Q: What does DFT (r2SCAN) give for Y$_{2}$HfO$_{5}$ (space group Pnma)?
A: The elastic constant (C11) is 246 GPa, the elastic constant (C12) is 119 GPa, the elastic constant (C13) is 94.9 GPa, the elastic constant (C22) is 253 GPa, the elastic constant (C23) is 130 GPa and the elastic constant (C33) is 258 GPa.

Q: What does DFT (r2SCAN) give for Y2RuB6 (space group Pbam)?
A: The elastic constant (C44) is 185 GPa, the elastic constant (C55) is 191 GPa and the elastic constant (C66) is 210 GPa.

Q: What does DFT (r2SCAN) give for YAgSn$_{2}$S$_{4}$ (space group P2/m)?
A: The elastic constant (C11) is 91.7 GPa, the elastic constant (C12) is 42.2 GPa, the elastic constant (C13) is 56.9 GPa, the elastic constant (C22) is 104 GPa, the elastic constant (C23) is 50.7 GPa and the elastic constant (C33) is 107 GPa.

Task: estimate the DFT (r2SCAN) result for CsCl-type OsAl.
Answer: elastic constant (C11) 387 GPa, elastic constant (C12) 192 GPa and elastic constant (C44) 164 GPa

Q: What does DFT (r2SCAN) give for In$_{2}$F$_{3}$ (space group P$\bar{1}$)?
A: The elastic constant (C44) is 12.2 GPa, the elastic constant (C55) is 12.3 GPa, the elastic constant (C66) is 15.6 GPa, the elastic constant (C14) is 1.5 GPa, the elastic constant (C15) is 0.3 GPa and the elastic constant (C16) is 10.0 GPa.

Q: What does DFT (r2SCAN) give for Ca3GaGe3 (space group Imm2)?
A: The elastic constant (C11) is 125 GPa, the elastic constant (C12) is 25.3 GPa, the elastic constant (C13) is 27.1 GPa, the elastic constant (C22) is 93.6 GPa, the elastic constant (C23) is 19.6 GPa and the elastic constant (C33) is 119 GPa.

Q: What does DFT (r2SCAN) give for D022 NbPd$_{3}$ (space group I4/mmm)?
A: The elastic constant (C11) is 288 GPa, the elastic constant (C12) is 195 GPa, the elastic constant (C13) is 169 GPa, the elastic constant (C33) is 311 GPa, the elastic constant (C44) is 112 GPa and the elastic constant (C66) is 118 GPa.

Q: What does r2SCAN+U give for AgNiCo3O8 (space group C2/m)?
A: The elastic constant (C44) is 29.6 GPa, the elastic constant (C55) is 9.4 GPa, the elastic constant (C66) is 87.6 GPa, the elastic constant (C15) is -3.1 GPa, the elastic constant (C25) is -2.8 GPa and the elastic constant (C35) is -8.4 GPa.